Computed values

PBEsol ΔSCF on HSE06 geometries run on SiO2 on (11-20) 4H-SiC, Si atom (bonded to 2 O at 1.62 to 1.84 Å and 2 C at 1.85 to 1.87 Å; 1.9 Å from the defect's centre; 0.7 Å into the 4H-SiC from the interface) at a C vacancy (charge +2; 0.8 Å into the 4H-SiC from the interface) in a stack (remark: atoms' shifts narrowly missed their lab check; one small model of the interface; atoms move off their sites; the frozen core made Si's shifts 12% too large in test molecules) finished: EB(Si 2p, with defect) − EB(Si 2p, same atom without defect) = 2.00 eV, initial-state Si 2p binding energy shift relative to the same atom in the defect-free structure = 1.91 eV, Si 2p ΔBE, final-state part (with defect minus without, same atom) = 0.09 eV